When a (010)-oriented surface of orthorhombic KAuSe (No. 63) (12.2 Å thin film) is calculated with PBEsol, the surface energy is 0.2 J/m².